{"compound": "reaction CH3CH2CHC* → CH3CHCHC* + H* on Si-terminated ZrSi2(021) (axes c < a < b)", "method": "r2SCAN+rVV10//rev-vdW-DF2", "remark": "the same calculation in rev-vdW-DF2 missed its lab check", "activation barrier relative to the adsorbed reactant [eV]": 0.96}
{"compound": "gaseous Mn(EtCp)2⁻", "system": "singlet, anion of: bis(ethylcyclopentadienyl)manganese", "method": "ωB97X-D3(BJ)", "ZPVE [eV]": 7.651}
{"compound": "Sr2TiO4:La,Al (RP structure, 1 La_Sr and 1 Al_Ti per 4 f.u.)", "system": "lowest arrangement found, stress-free, space group Pmm2, the ideal Ruddlesden-Popper cell's axes a ≤ b, single domain at 0 K and fixed strain", "method": "LDA", "remark": "the same calculation in r2SCAN+rVV10 missed its lab check", "secant permittivity along b between ±1 MV/cm": 47.7, "P(1 MV/cm) − P(0) along b [μC/cm²]": 4.14, "b-axis energy storage density (ESD) at 1 MV/cm [J/cm³]": 2.03}
{"compound": "a-SiO2 with a surface OH coverage of 4.1 per nm²", "system": "reaction O-H* + AlMe2(OiPr) → O-AlMe2* + iPrOH (AlMe2(OiPr) = isopropoxodimethylaluminium) at a full inhibitor layer of bis(dimethylamino)dimethylsilane (bound by SiMe2(NMe2)2 + H* → SiC4H12N* + C2H7N; 2.1 per nm²), less one molecule per cell,, surface cell area 1.45 nm², p = 10 Pa", "method": "transition-state theory on r2SCAN+rVV10", "remark": "not checked against measurements; one patch of a glass that a learned potential made; the reference layer relaxed to a lower form; the slab has a lower form; with estimated vibrations", "Arrhenius activation energy of the surface reaction starting from the adsorbed state at 250 °C [eV]": 0.81, "log10 of the frequency factor for reaction of the adsorbed molecule in s⁻¹ at 250 °C": 13.1, "common logarithm of the forward reaction rate coefficient (per second, from the adsorbed state) at 250 °C": 5.2, "log10 k_r (reverse reaction, k_r in s⁻¹) at 250 °C": 5.4, "Arrhenius activation energy of the gaseous product's desorption step, 250 °C [eV]": 1.32, "log10 A (s⁻¹) for desorption of the gaseous product at 250 °C": 17.0}
{"compound": "gaseous WBr5", "system": "10 Pa in 100 Pa of N2", "method": "ωB97M(2)//PBE0-D3(BJ)", "remark": "not checked against measurements; spin-orbit coupling is treated only roughly; a ground state's spin is unsure", "log10 of the monomeric fraction of all formula units in equilibrium at 100 °C": 0.0, "log10 of the monomeric fraction of all formula units in equilibrium at 200 °C": 0.0, "log10 of the monomeric fraction of all formula units in equilibrium at 300 °C": 0.0, "log10 of the monomeric fraction of all formula units in equilibrium at 400 °C": 0.0}
{"compound": "clean Si(001)-(2×1) apart from the reaction site", "system": "reaction GaCl2* → GaCl* + Cl* (decomposition of an adsorbed fragment; the group's Cl moves to a surface Si atom that is three or more bonds from its site, and its Ga atom bonds to a surface Si atom that is two bonds from its site) at the two atoms of one dimer (Si-GaCl2 and Si-Cl), in-plane supercell area 2.36 nm²", "method": "RPBE//r2SCAN+rVV10", "remark": "not checked against measurements; the reference surface isn't in its lowest form", "reaction energy for forming the product at the most favourable site found [eV]": -0.85}
{"compound": "isolated Li⁰–Os⁰ atom pair", "system": "lowest-energy state found, with respect to the isolated atoms", "method": "scalar-relativistic LDA", "remark": "not checked against measurements", "potential energy of interaction with the atoms 0.125 Å apart [eV]": 9472.8, "potential energy of interaction with the atoms 0.15 Å apart [eV]": 6738.6, "potential energy of interaction with the atoms 0.2 Å apart [eV]": 3717.6, "potential energy of interaction with the atoms 0.25 Å apart [eV]": 2259.2, "potential energy of interaction with the atoms 0.3 Å apart [eV]": 1476.7, "potential energy of interaction with the atoms 0.35 Å apart [eV]": 1009.0}
{"compound": "Ruddlesden-Popper phase Ca2HfO4", "system": "stress-free, space group Pbca, the ideal Ruddlesden-Popper cell's axes a ≤ b, single domain at 0 K and fixed strain", "method": "r2SCAN+rVV10 with PBEsol's Born charges and ε∞", "remark": "not checked against measurements", "secant permittivity along b between ±1 MV/cm": 19.2, "P(1 MV/cm) − P(0) along b [μC/cm²]": 1.61, "b-axis energy storage density (ESD) at 1 MV/cm [J/cm³]": 0.80}
{"compound": "orthorhombic-phase Hf0.5Zr0.5O2 with TiN(111) top and bottom electrodes", "system": "O atom (bonded to 2 Ti at 2.12 to 2.32 Å and 2 Zr at 2.13 to 2.17 Å; 2.9 Å from the defect's centre; 1.6 Å into the orthorhombic Hf0.5Zr0.5O2 from the electrode's outer plane that the polarization points towards) at Al on Ti's site (in the electrode's outer plane that the polarization points towards) in a stack", "method": "r2SCAN ΔSCF", "remark": "atoms' shifts narrowly missed their lab check; one small model of the interface; includes a wider rearrangement of the stack; atoms move off their sites; the stack's own moments are left out; the oxide's binding energies are probably too high", "O 1s BE (vs. E_F, calibrated to one measured line) [eV]": 530.97}
{"compound": "RhAl", "space_group": "Pm-3m", "system": "bound C–vacancy pair, with the vacancy on the Rh site,, C coordinated by 4 Al and 1 Rh, vacancy formation energy included, C referenced to diamond and removed Rh to elemental Rh", "method": "r2SCAN+rVV10 on rescaled r2SCAN geometries", "remark": "not checked against measurements", "dissolution energy neglecting zero-point vibrations [eV]": 5.21}
{"compound": "hafnon (HfSiO4)", "system": "oxygen divacancy, charge -1, spin 1/2, about C1 symmetry, nucleus: O with 1 Si at 1.70 Å and 2 Hf at 2.08 to 2.22 Å, 4.08 Å from the atom with the most spin", "method": "PBEsol on HSE06 geometries", "remark": "this charge is never the stable one", "isotropic ¹⁷O hyperfine constant A_iso [MHz]": -15.8, "A_dip(¹⁷O) (A∥ = A_iso + 2A_dip) [MHz]": -1.82, "Voronoi atomic spin population ρ [electrons]": 0.018}
{"compound": "gas-phase dissociative electron attachment e⁻ + IrCp(C2H4)(CO) → IrCp(C2H4)⁻ + CO", "method": "ωB97M-V//ωB97X-D3(BJ)", "remark": "not checked against measurements; far from the other functionals", "E_th (thermochemical, 0 K) [eV]": 1.58}
{"compound": "an isolated pair of neutral Ti and W atoms", "system": "lowest electronic state found, relative to the separate atoms", "method": "scalar-relativistic CCSD(T)", "remark": "not checked against measurements", "potential energy of interaction with the atoms 0.9 Å apart [eV]": 211.9}
{"compound": "N,N'-di-tert-butylacetamidine adsorbed on bare Cu(111)", "system": "adsorbed without dissociation, 0.67/nm²", "method": "r2SCAN+rVV10", "adsorption-induced deformation energy of the surface [eV]": 0.11, "ΔE_def of the adsorbate [eV]": 0.43, "interaction energy of the strained adsorbate and surface in the distortion/interaction analysis [eV]": -1.60, "dispersion component of the adsorption energy from the nonlocal correlation functional [eV]": -0.85}
{"compound": "Rh", "space_group": "Fm-3m", "system": "freestanding 1.21-nm-diameter nanowire oriented along the [100] direction, 32-atom repeat unit, axial transport at 300 K, atomic-sphere projection", "method": "r²SCAN", "remark": "magnetic here, unlike the bulk, perhaps spuriously; functionals differ widely on its moments", "fraction of the ballistic conductance carried by undercoordinated atoms [%]": 66.0}
{"compound": "amorphous In-Zn mixed oxide with a molar In-to-Zn ratio of 1:3", "system": "O atom (of a hydroxyl; neighbours Zn at 2.05 Å (which has 4 O), Zn at 2.06 Å (4 O), Zn at 2.08 Å (5 O); H at 0.985 Å; 0.98 Å from the defect) at interstitial H (charge +1; as a hydroxyl; nearest metals Zn at 2.5 Å, Zn at 2.5 Å, Zn at 2.6 Å, Zn at 2.6 Å and Zn at 2.6 Å)", "method": "LAK with a full core hole on r2SCAN geometries", "remark": "such values missed their lab check; a learned potential made the glass; includes a lasting rearrangement of the glass", "O K-edge XANES onset shift (same atom, with defect minus without) [eV]": 1.66, "shift in the center of gravity of the O K-edge absorption relative to the same atom without the defect [eV]": 1.04}
{"compound": "substitutional N at the O site in amorphous InGaZnO4", "system": "O site originally coordinated by two Ga (1.88, 1.96 Å), one Zn (2.08 Å) and one In (2.28 Å)", "method": "r²SCAN", "remark": "a learned potential made the glass; not checked against measurements, and a related check on crystals missed; one site in one model", "(+/-) defect level above the top of the valence band [eV]": 0.92}
{"compound": "gas-phase dissociative ionization e⁻ + InMe(SH) → InMe⁺ + SH + 2 e⁻", "method": "CCSD(T)//ωB97X-D3(BJ)", "remark": "not checked against measurements", "E_th (thermochemical, 0 K) [eV]": 9.18}
{"compound": "isolated O⁰–Sr⁰ atom pair", "system": "lowest electronic state found, interaction energy divided by the bare nuclear Coulomb repulsion", "method": "scalar-relativistic r2SCAN", "remark": "not checked against measurements", "ratio of the interatomic potential to the unscreened nuclear Coulomb repulsion at 0.45 Å": 0.0892, "ratio of the interatomic potential to the unscreened nuclear Coulomb repulsion at 0.5 Å": 0.0738, "ratio of the interatomic potential to the unscreened nuclear Coulomb repulsion at 0.6 Å": 0.0516, "ratio of the interatomic potential to the unscreened nuclear Coulomb repulsion at 0.7 Å": 0.0354, "ratio of the interatomic potential to the unscreened nuclear Coulomb repulsion at 0.8 Å": 0.0234, "ratio of the interatomic potential to the unscreened nuclear Coulomb repulsion at 0.9 Å": 0.0151}
{"compound": "4H-SiC (space group P6₃mc) with 0.781% of the Si atoms replaced by Al (3.8×10²⁰ cm⁻³)", "system": "neutral dopants periodically arranged on hexagonal sites (4 C neighbors, symmetry 3m), undoped lattice constants from r2SCAN, SOC omitted", "method": "LAK on r2SCAN geometries", "remark": "not checked against measurements; another form is close in energy, and other methods may prefer it", "free-hole density normalized to the dopant density (p/N_dop)": 1}
{"compound": "corundum (Al2O3)", "system": "Mg on the Al site, charge 0, spin 1/2, about C1 symmetry, nucleus: O with 4 Al at 1.88 to 2.04 Å, 2.46 Å from the atom with the most spin", "method": "HSE06", "p contribution to the site's PAW-sphere spin magnetisation [electrons]": 0.156}
{"compound": "CH2OH* decomposition to CH2* + OH* on an Al-terminated γ-TiAl(110) slab", "method": "harmonic transition-state theory on optB88-vdW//rev-vdW-DF2", "remark": "the same calculation in rev-vdW-DF2 missed its lab check on barriers", "log10(k_f/s⁻¹) at 200 °C": 8.5, "log10(k_f/s⁻¹) at 300 °C": 9.2, "log10(k_f/s⁻¹) at 400 °C": 9.8, "log10 of the backward rate constant in site⁻¹ s⁻¹ at 300 °C and unit coverages": -7.5}
{"compound": "gas-phase reaction GeCl4(PMe3) → GeCl4 + PMe3", "method": "ωB97M(2)//PBE0-D3(BJ)", "remark": "not checked against measurements", "bond dissociation enthalpy at 298 K [kJ mol⁻¹]": 28.1}
{"compound": "a-In-Ga-Zn-O (In:Ga:Zn = 1:1:2) containing an H_i defect", "system": "q = -1, H–Ga = 1.64 Å, H–In = 2.21 Å, nearest O at 2.40 Å from H", "method": "r²SCAN", "remark": "a learned potential made the glass; this method's wavenumbers just missed their lab check", "harmonic ν_max of H [cm-1]": 1577, "Bader charge of H [e]": -0.46}